We ran HSE06 on β-Ga₂O₃ (four-coordinate oxygen site) and found that its dNN(O–Ga) is 1.87 Å, its radial force constant of the shortest O–Ga pair is 9.9 eV/Å², its 2nd shortest O-Ga interatomic distance around O is 2.01 Å, its k_stretch(O–Ga) for the 2nd closest Ga atom to O is 3.1 eV/Å², its O–Ga distance (3rd to 4th nearest Ga atoms) is 2.08 Å and its k_stretch(O–Ga) for the 3rd–4th nearest Ga is 0.8 eV/Å².
We ran PBEsol on Ga1 In1 O4 Zn1 (R3m, No. 160) (ordered structural model, O site with 1 Ga and 3 In nearest neighbors) and found that its dNN(O–Ga) is 1.96 Å, its radial force constant of the shortest O–Ga pair is 5.1 eV/Å², its O–In interatomic distance (3 closest In neighbours) is 2.20 Å and its spring constant along the O–In axis for each of the 3 nearest In atoms is 4.0 eV/Å².